Computed values

formula, symmetry, system, theory, d_NN(Nb–Si) at q = +1 [Å], "Δr(Nb) from the lattice site, q = +1 [Å]", d_NN(Nb–Si) at q = 0 [Å], "Δr(Nb) from the lattice site, q = 0 [Å]", d_NN(Nb–Si) at q = -1 [Å], "Δr(Nb) from the lattice site, q = -1 [Å]"
tetragonal GeSi3, #115, "Nb_{Si}, chemically ordered alloy, 2g lattice site, coordination shell of 2 Si and 2 Ge with mean radius 2.38 Å", DD-RSH-CAM, 2.45, 0.90, 2.46, 0.52, 2.49, 0.02